DFT results

third transition state in the aqueous cleavage of the Zr-N bond of ZrF3-NHZr(OH)3 (a cluster model of the oxidised surface of a nitride of Zr) by H2O2 (keeping its O-O bond), 3 further explicit waters, etchant at 1 mol/L, a path on which the metal first binds the new group; at this point: Zr-N breaks and H transfer | B3LYP-D4/C-PCM | Zr-N bond distance (bond to the leaving group): 3.371 angstrom | magnitude of the imaginary frequency ν‡: 86 1/cm